Simulation summary

When Pm-3m MgPd(100) on P21/c As2Se3(010), fit 2 is calculated with r²SCAN+rVV10, the shortest distance across is 2.40 Å and the interface dipole is -0.272 eV.
We ran r²SCAN+rVV10 on Al (100) [Fm-3m] deposited on KPrS2 (10-14) [R-3m], fit 2 and found that its shortest distance across is 2.42 Å and its interface dipole is 1.21 eV.
When Lu (10-10) [P63/mmc] on ZnSnAs2 (101) [I-42d] is calculated with r²SCAN+rVV10 with HSE06 band edges (remark: this method failed a lab check: a barrier's change between two metals on one substrate), the electron barrier is 0.152 eV and the hole barrier is 0.492 eV.
When HfSnO4 [Cmmm] is calculated with r²SCAN+rVV10, the work of adhesion to Ag(111) by r2SCAN+rVV10 is 1.00 J/m², the energy of the interface with Ag(111) by r2SCAN+rVV10 is 1.55 J/m² and the wetting ratio with Ag(111) by r2SCAN+rVV10 is 0.43.
When Pt6Si5 (001) [P21/m] deposited on Cu (110) [Fm-3m] is calculated with r²SCAN+rVV10, the work of separation is 3.15 J/m², the shortest distance across is 2.42 Å and the contact potential is 0.605 eV.
When TiN (100) [Fm-3m] deposited on AgAlO2 (10-10) [P63/mmc] is calculated with r²SCAN+rVV10 (remark: this method failed a lab check: work of separation), the work of separation is 1.48 J/m².
We ran HSE06+SOC on the junction between ZnS0.4375Se0.125Te0.4375 and ZnSeTe (Te content 18.75%), strained to GaAs (001) and found that its electron barrier from the first layer into the second is -0.256 eV, its hole barrier from the first layer into the second is 0.129 eV, its theoretical first layer's gap is 2.13 eV and its theoretical second layer's gap is 2.01 eV.
We ran r²SCAN+rVV10 on Sr2NBr (10-14) [R-3m] deposited on CuInSe2 (110) [I-42d], fit 2 and found that its work of separation is 0.811 J/m², its shortest distance across is 1.94 Å and its interface dipole is -2.33 eV.